{"compound": "OH-terminated α-cristobalite SiO₂(101), 4.9 single SiOH/nm²", "system": "reaction O-Ni(C5H5)* + H2S → O-Ni(SH)* + CpH (co-reactant's ligand exchange; following O-H* + NiCp2 → O-Ni(C5H5)* + CpH; the grafted Ni is bonded to one O of the surface), 1.63 nm² surface cell", "method": "transition-state theory on rev-vdW-DF2//r2SCAN+rVV10", "remark": "r2SCAN+rVV10 missed its lab check on barriers; a spin crossing wasn't calculated; the products lie above the transition state", "log10 of the gas-surface reaction rate in s⁻¹ per free site at a reactant gas pressure of 1 Torr and 100 °C": -0.9, "log10 of the gas-surface reaction rate in s⁻¹ per free site at a reactant gas pressure of 1 Torr and 200 °C": -0.4, "log10 of the gas-surface reaction rate in s⁻¹ per free site at a reactant gas pressure of 1 Torr and 300 °C": -0.1, "log10 of the gas-surface reaction rate in s⁻¹ per free site at a reactant gas pressure of 1 Torr and 400 °C": 0.1, "log₁₀ of the first-order rate constant for reaction from the adsorbed state, in s⁻¹, at 100 °C": 1.8, "log₁₀ of the first-order rate constant for reaction from the adsorbed state, in s⁻¹, at 200 °C": 4.0}
{"compound": "CH₃CH₂CH₂CH₂(ads) → CH₃CH₂CH₂CH(ads) + H(ads) on tetragonal MoSi₂(110) (Mo/Si termination)", "method": "rev-vdW-DF2", "remark": "this method missed its lab check", "activation barrier relative to the adsorbed reactant [eV]": 0.61}
{"compound": "clean Ta(110) surface after uptake of 4.3 Cl atoms/nm²", "system": "removal of one surface atom as TaCl3(g), 0.92 nm² surface cell", "method": "RPBE//r2SCAN+rVV10", "remark": "not checked against measurements; an upper bound", "energy required for removal at the least strongly held site found, any ligands being taken from the surface [eV]": 7.14}
{"compound": "diamond-cubic Ge", "system": "defect pair of a substitutional B dopant and a substitutional Si dopant, at the measured lattice, charge -1, C3v symmetry, local vibrational mode: the highest of 4, mainly a stretch of Si-B", "method": "hybrid DFT (HSE06)", "ω_harm (64-site cell, 1 k-point) [cm-1]": 607}
{"compound": "wurtzite AlN", "system": "defect pair of B at the Al position and H in an interstitial position, total magnetic moment 1 μB for q = 0 and 0 μB for q = -1, metastable configuration at q = 0", "method": "DFT (r2SCAN)", "remark": "one charge is never the lowest (negative U); such barriers missed their lab check, and real ones can be far lower", "classical barrier to electron trapping by the defect in charge state 0, from configuration-coordinate curves [eV]": 2.37, "classical hole capture barrier at charge -1 from the configuration coordinate diagram [eV]": 0.23, "non-radiative hole-capture barrier by Marcus theory, starting from charge state -1 [eV]": 0.11}
{"compound": "H₂O₂-mediated oxidation of the Si–Si bond of Si(OH)₃-Si(SiH₃)₂GeH₃ (a molecular model of SiGe) in water", "system": "stepwise oxidative pathway, 1 M etchant, 3 added explicit waters", "method": "ωB97M-V/SMD//B3LYP-D4", "remark": "this method missed its lab check; the change with temperature is unreliable", "free energy of activation ΔG_act (80 °C, max. rise from reactants or any prior minimum) [kJ/mol]": 116.9, "log10 of the per-bond transition state theory rate in s⁻¹ at 80 °C in 1 M etchant": -4.4}
{"compound": "amorphous InZnO_x (In/Zn = 2/1)", "system": "H atom (neighbours Zn at 1.62 Å (which has 3 O), Zn at 1.72 Å (3 O); nearest O at 2.60 and 2.77 Å) at an O vacancy holding one H (charge +1; as H on metal; the missing O was bonded to 2 In and 2 Zn; nearest metals Zn at 1.8 Å, Zn at 2.0 Å, In at 2.1 Å, In at 3.0 Å and In at 3.7 Å)", "method": "DFT (r2SCAN)", "remark": "such values missed their lab check, which had only other elements; a learned potential made the glass; includes a lasting rearrangement of the glass", "²H QCC (C_Q) [MHz]": 0.054, "electric-field-gradient (EFG) asymmetry η": 0.58}
{"compound": "intermediate of the gas-phase ligand exchange Nb((CH3)3CN)(N(CH3)2)3 + SiH2I2 → Nb((CH3)3CN)(N(CH3)2)2I + SiH2IN(CH3)2", "system": "spin multiplicity 1, containing both the breaking and the forming bonds", "method": "ωB97X-D3(BJ)", "Si–N distance (bond formed in the reaction) [Å]": 1.94, "Si-N MBO (bond formed on reaction)": 0.65}
{"compound": "reaction of the HF₂⁻ anion with GeH(SiH₃)₂–OH (model compound for SiGe) that cleaves the Ge–O linkage in water", "system": "associative attack at 1 molar etchant, with 3 more water molecules included explicitly", "method": "PBE0-D3(BJ)/SMD//B3LYP-D4", "remark": "this method missed its lab check; no saddle was found, so a constrained structure stands in for it", "G(TS1) − G(separated reactants) for Ge–F formation at 25 °C [kJ/mol]": 49.6, "relative Gibbs energy of TS3 (Ge-O scission, 25 °C, separated reactants = 0) [kJ/mol]": 33.6}
{"compound": "CHCCCHO* → CHCCCH* + O* on Ir(100)", "method": "harmonic transition-state theory on r2SCAN+rVV10//rev-vdW-DF2", "remark": "the same calculation in rev-vdW-DF2 missed its lab check on barriers", "log10 of the forward rate constant in s⁻¹ at 200 °C": 1.2, "log10 of the forward rate constant in s⁻¹ at 300 °C": 3.2, "log10 of the forward rate constant in s⁻¹ at 400 °C": 4.7, "log₁₀(k_−1/s⁻¹), reverse step, per site with θ = 1 for each reacting adsorbate, T = 300 °C": -0.6}
{"compound": "initially bare monoclinic ZrO2(-111), after adsorbing 1.5 HCl per nm²", "system": "1.33 nm² cell", "method": "RPBE//r2SCAN+rVV10", "vacuum potential energy step change from the unmodified surface, relative to the deep-slab potential [eV]": 0.21}
{"compound": "amorphous Ga-Zn oxide (Ga:Zn = 1:1)", "system": "O atom (bonded to 2 Ga and 2 Zn; 2.66 Å from the defect) at an O vacancy with one H 4.0 Å away (charge -1; as H on metal; the missing O was bonded to 2 Ga and 2 Zn; the metals nearest to the vacant site are Ga at 1.3 Å, Zn at 1.8 Å, Zn at 2.1 Å, Zn at 3.2 Å and Zn at 3.4 Å)", "method": "HSE06 on r2SCAN geometries", "remark": "such values missed their lab check; a learned potential made the glass; metals trap two of the electrons", "¹⁷O quadrupole coupling constant (C_Q) [MHz]": 2.80}
{"compound": "rhombohedral LaAlO₃", "system": "Au at the La position", "method": "DFT (r2SCAN)", "nearest-neighbour distance d_NN of Au (neighbour: O), charge -3 [Å]": 2.74, "Au displacement from the ideal lattice site, charge state -3 [Å]": 0.01, "nearest-neighbour distance d_NN of Au (neighbour: O), charge -4 [Å]": 2.81, "Au displacement from the ideal lattice site, charge state -4 [Å]": 0.01}
{"compound": "beta-Ga2O3", "space_group": "C2/m", "system": "N on O's site next to interstitial Ga, charge +1, spin 1/2, on the O site with 3 Ga at a mean 1.87 Å, about Cs symmetry, nucleus: O with 4 Ga at 1.89 to 2.18 Å, 3.06 Å from the atom with the most spin", "method": "r2SCAN on HSE06 geometries", "remark": "this charge is never the stable one", "C_Q(¹⁷O) [MHz]": -2.41, "atomic spin population (Voronoi partitioning) [electrons]": 0.059}
{"compound": "the reaction SiH2I2* → SiHI2* + H* on Si-terminated CoSi2(111) precovered with 3.6 CO per nm²", "system": "1.12 nm² cell", "method": "r2SCAN+rVV10//rev-vdW-DF2", "remark": "the same calculation in rev-vdW-DF2 missed its lab check on clean surfaces' barriers; the clean surface's value is doubtful", "E_TS(covered) − E_TS(clean), both relative to the gas phase [eV]": 0.34}
{"compound": "amorphous InGaZnO4 with 6.9 OH per nm²", "system": "reaction OH* + MeOH → OMe* + H2O (surface group's replacement), 1.16 nm² cell", "method": "r2SCAN+rVV10", "remark": "not checked against measurements; one patch of a glass that a learned potential made; the barrier may be largely the molecule's release from another site", "forward barrier from the adsorbed state [eV]": 0.64, "E_TS relative to the separated reactants [eV]": -0.41, "E_a,rev (from adsorbed products) [eV]": 0.40, "effective activation barrier E_eff (maximum height of any state above any preceding state, desorption included) [eV]": 1.08}